{"formula": "CdZrGeO5", "sg": "C2/c", "xc": "HSE06", "mean distance from the Zr site to its 6 nearest neighbours [Å]": 2.087}
{"formula": "ZrSn2Se6", "sg": "C2/m", "xc": "r2SCAN+D3(BJ)", "mean distance from the Zr site to its 6 nearest neighbours [Å]": 2.707}
{"formula": "Lu2ZrO5", "sg": "C2/c", "xc": "HSE06", "mean distance from the Zr site to its 6 nearest neighbours [Å]": 2.109}
{"formula": "ZrPt2S6", "sg": "C2/m", "xc": "r2SCAN+D3(BJ)", "mean distance from the Zr site to its 6 nearest neighbours [Å]": 2.556}
{"formula": "Mg2ZrO4", "sg": "C2/m", "xc": "r²SCAN", "mean distance from the Zr site to its 6 nearest neighbours [Å]": 2.120}
{"formula": "BaZrAs2O8", "sg": "C2/m", "xc": "HSE06", "mean distance from the Zr site to its 6 nearest neighbours [Å]": 2.079}